First-principles data

According to WC, Au2 Cu1 In1 Sn4 [P2/m, No. 10] (+1.5% uniaxial strain along [100]) has a computed VBM–CBM gap of 0.00 eV.
According to PBE+SOC, Ag2PdSn [Pm] has a computed VBM–CBM gap of 0.00 eV.